B4 Fe3 Ni1 in Pm
functional: SevenNet-0 (machine-learned potential)
compression modulus: 252 GPa

Ba3ZrNb2O9 in P-3m1
functional: PBE
compression modulus: 162 GPa

N3 Nb1 Ti1 V1 in P3m1
functional: PET-OMat-S (machine-learned potential)
compression modulus: 273 GPa

Ag3 In4 in I4/mmm
functional: MACE-MPA-0 (machine-learned potential)
compression modulus: 42 GPa

N8 Pb1 Si5 in R-3m
functional: PBEsol
compression modulus: 252 GPa

Ag1 Cu1 In2 in Pmm2
functional: MACE-MPA-0 (machine-learned potential)
compression modulus: 40 GPa

Ag2 Ga1 Li1 in Fm-3m, using the LiAg2Al cell parameters
functional: PBEsol
compression modulus: 86 GPa

wurtzite SiGe
functional: r²SCAN
compression modulus: 85 GPa

C2 N2 Nb1 W3 in Pmm2
functional: PET-OMat-S (machine-learned potential)
compression modulus: 350 GPa

YInN2 in P4/nmm
functional: PET-OMAD-S (machine-learned potential)
compression modulus: 160 GPa

Si8 Ti3 W1 in Cm
functional: PET-OMat-S (machine-learned potential)
compression modulus: 141 GPa

half-Heusler ScPdSb in F-43m
functional: rev-vdW-DF2
compression modulus: 105 GPa

I1 Mg1 P1 Zn1 in P3m1
functional: SevenNet-0 (machine-learned potential)
compression modulus: 30 GPa

Si5 Sn1 in P3m1
functional: GFN1-xTB (tight binding)
compression modulus: 76 GPa

C4 Lu1 P4 Y1 in P4/m
functional: PET-MAD-S 1.6 (machine-learned potential)
compression modulus: 69 GPa

Mo3 N4 Ti1 in P-6m2
functional: PET-MAD-S 1.6 (machine-learned potential)
compression modulus: 259 GPa